Within DFT (PBEsol), monoclinic Ca2P2O7 (calcium pyrophosphate) in C2/m, monoclinic is found to have a bulk modulus K of 96 GPa.

rhombohedral As2S2Se in R-3m, rhombohedral was studied in PET-MAD-S 1.6+D3(BJ) (machine-learned potential), where its bulk modulus K equals 39 GPa.

Within DFT (PBEsol), trigonal SrTeWO6 in P3, trigonal is found to have a bulk modulus K of 60 GPa.

Within PET-OMat-S (machine-learned potential), orthorhombic Pd2Pt2Si in Cmmm, orthorhombic is found to have a bulk modulus K of 182 GPa.